PBEsol on HSE06 geometries gives the complex formed by Se at a substitutional site and Te at a substitutional site in diamond cubic elemental silicon (charge +1, spin 1/2, about C3v symmetry, nucleus: Si with 4 Si at 2.35 to 2.36 Å, 3.68 Å from the atom with the most spin, mean of 6 alike) (remark: probably depends on the cell's size; sensitive to the k-mesh; the isotropic part lacks core polarization) a Si-29 contact hyperfine constant of -12.0 MHz and an axial component b of the ²⁹Si hyperfine tensor (A∥ = a + 2b) of -0.53 MHz.
PBEsol on HSE06 geometries predicts that Pt incorporated on the Si sublattice in 3C-carborundum (3C polytype, charge +1, spin 1/2, about C1 symmetry, nucleus: Si with 4 C at 1.88 to 1.90 Å, 3.15 Å from the atom with the most spin) (remark: the isotropic part lacks core polarization) has a Si-29 contact hyperfine constant of -12.0 MHz and an axial component b of the ²⁹Si hyperfine tensor (A∥ = a + 2b) of -1.20 MHz.